Simulation summary

At the r2SCAN+rVV10 level, the (100) surface of PNF2 (Cmc21) (ending in F over PN, from the bulk band edges) shows a valence band maximum below the vacuum level of 7.81 eV.
According to PBE0, the (H_i + H_i) complex in fluorite CaF2 has an E_bind for H_i[+1] + H_i[+1] → (H_i-H_i)[+2] (> 0 is attractive) of -0.45 eV, an E_bind for H_i[-1] + H_i[+1] → (H_i-H_i)[0] (> 0 is attractive) of 3.75 eV and an E_bind for H_i[-1] + H_i[-1] → (H_i-H_i)[-2] (> 0 is attractive) of -0.15 eV.
According to r2SCAN+rVV10 with HSE06 band edges, S_i in BaPdS2 (Cmcm) has a (+2/0) level relative to the valence band maximum of 0.04 eV and a (+2/0) level's depth below the conduction band minimum of 1.16 eV.
At the HSE06 level, the (100) surface of LiAsO3 (C2/c) (ending in half a plane of Li over O, from the bulk band edges) shows a valence band maximum below the vacuum level of 7.43 eV.
At the r2SCAN+rVV10 with HSE06 band edges level, Ge on Se's site in α-GeSe (Pnma) (remark: further charges may be stable) shows a free-to-bound emission linewidth at 300 K (electron capture in charge state 0) of 0.22 eV.
At the r2SCAN level, a Sr2Nb5O9(101) slab (P4/mmm) (SrNbO-terminated, with NbO beneath) shows a work function Φ of 2.83 eV.
At the r2SCAN+rVV10 with HSE06 band edges level, Li on Ca's site in CaAcAgTe3 (P21/m) shows a (0/-1) level relative to the valence band maximum of 0.04 eV and a (0/-1) level's depth below the conduction band minimum of 1.44 eV.
According to r2SCAN+rVV10, a neutral As vacancy in In4AsP3 (Amm2) (As-rich) has a defect formation energy of 2.84 eV.
According to r2SCAN, the (10-11) surface of Ti2GaC MAX phase (P63/mmc) (ending in half a plane of C over Ga) has a work function Φ of 4.24 eV.
According to r2SCAN with HSE06 band edges, interstitial F in LiAsF6 (R-3) (in the growth that favours it most) has a formation energy (charge +1, Fermi level at VBM) of 0.92 eV, a formation energy (charge 0, Fermi level at VBM) of 2.48 eV and a formation energy (charge -1, Fermi level at VBM) of 7.31 eV.
According to r2SCAN+rVV10, RhBrCl2 (C2/m) has a layer exfoliation energy of 14.9 meV/Å², an E_exfoliation of 59 meV/atom, a monolayer ionization potential of 6.68 eV and a monolayer EA of 4.78 eV.
At the HSE06 level, the (010) surface of Bi3GaO6 (Cmc21) (ending in 2 O over O, from the bulk band edges) shows an electron affinity χ of 3.04 eV.